Simulation summary

La2YSi6N11 (space group P4bm, No. 100)
functional: r2SCAN
enthalpy of formation: -1.53 eV atom⁻¹

MgNb2O4 (space group P6_3/mmc, No. 194)
functional: HSE06
computed band gap: 2.06 eV

Mg4Cu15Ag5CdZn15 (space group R-3m, No. 166), (10-11) facet
functional: r2SCAN
specific surface energy: 1.24 J m-2

Ag2Mg2CdTe4 (space group P-3m1)
functional: HSE06
computed band gap: 1.13 eV

Sc2Mo3GeSi3 (space group Pnma, No. 62), element: Ge
functional: a learned potential, harmonic, on a structure that the potential relaxed and DFT didn't
lowest zone-center optical phonon frequency (MLIP, imaginary shown as negative): 84 1/cm
ML-potential frequency of the top Gamma-point phonon excluding the LO shift: 439 1/cm
lowest vibrational wavenumber among modes that double the unit cell (machine-learned force field, negative when imaginary): 51 1/cm
largest imaginary phonon frequency from a machine-learning potential (given as negative, 0 if none): 0 1/cm
phonon ω_max (MLIP): 439 1/cm
average phonon frequency from a machine-learning interatomic potential: 256 1/cm

AgTaSi2O7 (space group P4bm)
functional: HSE06
computed band gap: 4.83 eV

ZnAl2SnN4 (space group I-4, No. 82), temperature: 300, grain: 20, mass of: Al, mass: 69.7
functional: Boltzmann equation in the hybrid HSE06, with Al's mass set to 69.7
direction-averaged κL (20 nm grains, 300 K, HSE06 phonon BTE, one element's mass modified): 8.57 W/(m K)

Ni12Ga6Si (space group R-3, No. 148)
functional: r2SCAN
net spin moment: 0.00 Bohr magnetons per atom